clean (0001) surface of cobalt, Cl atom (bonded to 3 Co of the surface; one of 3 alike) of reacted InCl3 (split into In (on Co) and 3 × Cl (on Co)), areal coverage of 1.19 per square nanometer | r2SCAN+rVV10 (remark: other products may be lower) | shortest Cl(adsorbate)–Co(surface) bond length 2.33 Å | d_max(Cl–Co) to the surface 2.37 Å | Δz above the uppermost heavy atom of the adsorbate-free surface 1.9 Å